{"formula": "diamond cubic Si", "sg": "Fd-3m", "case": "Cu on Si's site, charge -2, spin 1/2, about Cs symmetry, nucleus: Si with 1 Cu at 2.27 Å and 3 Si at 2.33 to 2.37 Å, 3.61 Å from the atom with the most spin, mean of 2 alike", "xc": "DFT-HSE06", "remark": "the isotropic part lacks core polarization", "principal ²⁹Si hyperfine value (smallest in size) [MHz]": -45.0, "principal ²⁹Si hyperfine value (middle in size) [MHz]": -46.7, "principal ²⁹Si hyperfine value (largest in size) [MHz]": -68.8}